Computed values

## InCu3O2 in R-3m
MACE-MPA-0 (machine-learned potential) results
remark: without LO-TO splitting
highest Γ-point phonon frequency: 610 1/cm

## La4Ti3O12 in R-3, neutral H interstitial (H_{i}), 38-atom cell, from the pure elements
SevenNet-0+D3(BJ) (machine-learned potential) results
E_form: 0.2 eV

## palladium ditelluride in Pa-3
LDA results
remark: doubtful: it includes the strain energy of another functional's geometry
ΔHf: -0.3 eV per atom
experiment: PdTe2 (P-3m1): formation enthalpy = -75.75 kJ/mol (298.15 K, solution calorimetry)

## δ-Ni2Al3 in P-3m1
MEAM (force field) results
average volume per atom: 14 Å3/atom

## Zr3Ru3V2Si in P-6
PET-MAD-S 1.6 (machine-learned potential) results
incompressibility: 169 GPa

## ZnGeCSe in R3m
PET-OMAD-S (machine-learned potential) results
average volume per atom: 16 Å3/atom

## β-gallium(II) sulfide, ultrathin sheet, 2 layers
PBE+D3(BJ) results
me*: 0.52 m_e

## TaFe2 in P63/mmc, Sn substituting for Ta, 1 in 12
PBE results
remark: doubtful
cell spin magnetic moment: 28.78 μ_B

## InGaZnO4 in R3m
SevenNet-0 (machine-learned potential) results
average volume per atom: 12 Å3/atom

## BaGa2As2 in P21/c
HSE06@PBE results
theoretical band-gap energy: 1.6 eV

## ilmenite-type ZnTiO3 in R-3, (0001) surface, 9.2 Å film
rigid-ion Morse (force field) results
E_surf: 1.0 J m⁻²

## HfTiO4 in P2/c, (001) surface, 10.2 Å film
PBE results
valence band maximum below the vacuum level: 6.8 eV

## ordered Zr0.5Ti0.5N in P3m1, Hf-on-Zr substitution (HfZr), 1 in 9
LAK results
density of states within about 0.4 eV of the Fermi energy: 0.277 states/eV per atom

## InGaAlP3 in Cm, (010) surface, 8.0 Å film
PBE results
theoretical min. direct gap: 1.606 eV

## ordered In0.2Ga0.8N in R3m, neutral Ga vacancy (VGa) (site 4 of 4), 30-atom cell
LAK results
cell spin magnetic moment: 3 μ_B
largest local magnetic moment (spin contribution): 0.533 μ_B

## ordered In0.5Al0.5N in R-3m, Sn-on-In substitution (SnIn), 14.3% Sn
r²SCAN results
a-axis lattice constant: 3.086 Å
unit-cell parameter c: 15.38 Å
⟨d⟩ from the doped site to its 6 NNs: 2.306 Å
ΔV_atom/V_atom: 1.287 %

## Ga4AlP4As in R3m
SevenNet-l3i5 (machine-learned potential) results
ΔHf: -0.4 eV per atom

## Au2CuSn3 in P-3m1
PET-OMAD-S (machine-learned potential) results
average volume per atom: 21 Å3/atom

## ordered Ge1.5Si1.5N4 in C2, O-on-N substitution (ON) (site 2 of 4), 1 in 16
PBE results
remark: doubtful: it includes the strain energy of another functional's geometry
energy of substitution: -0.7 eV

## Al2CS in R3m, N-on-C substitution (NC), 1 in 7
PET-MAD-S 1.6+D3(BJ) (machine-learned potential) results
energy of substitution: -2.3 eV

## ordered In0.5Ga0.5Se0.5Te0.5 in Cm
PET-OMat-S+D3(BJ) (machine-learned potential) results
remark: without LO-TO splitting
highest Γ-point phonon frequency: 267 1/cm

## ordered MgSn0.5Si0.5O3 in R3, Sb-on-Si substitution (SbSi), 1 in 4
revTPSS results
cell spin magnetic moment: 0.926 μ_B
largest local magnetic moment (spin contribution): 0.220 μ_B

## Hf2CN in R-3m, under -0.5% of biaxial strain in the (0001) plane ({111} on the underlying cubic axes)
PBEsol results
a-axis lattice constant: 3.206 Å
unit-cell parameter c: 31.59 Å

## ordered HgSe0.25S0.25Te0.5 in Pm
LDA results
average volume per atom: 30 Å3/atom

## Ti2AgIn in P4mm, neutral Ag antisite on the In site (AgIn), 32-atom cell
LDA results
density of states within about 0.4 eV of the Fermi energy: 0.871 states/eV per atom

## sodium bismuth sulfide in Fdd2, (010) surface, 8.7 Å film
PBE results
valence band maximum below the vacuum level: 4.8 eV

## SnSiC2 in I-42d, (110) surface, 6.7 Å film
rev-vdW-DF2 results
valence band maximum below the vacuum level: 5.3 eV

## α-platinum dioxide in P-3m1, ultrathin sheet, 4 layers
r²SCAN results
electron affinity (EA): 5.5 eV

## iridium, thin (111)-oriented layer, about 11 Å thick
RPBE results
workfunction: 5.4 eV

## FeMnSSe in R3m, (11-20) surface, 7.0 Å film
WC results
remark: doubtful
total magnetic moment per atom: 1.0 Bohr magnetons per atom

## ScHf5 in P-62m, (10-10) surface, 9.5 Å film
r²SCAN results
workfunction: 3.3 eV

## fcc copper, neutral lattice vacancy (VCu), 27-atom cell, from the pure elements
PBEsol results
E_form: 1.1 eV
experiment: Cu (Fm-3m): vacancy formation energy = 1.28 eV (monovacancy)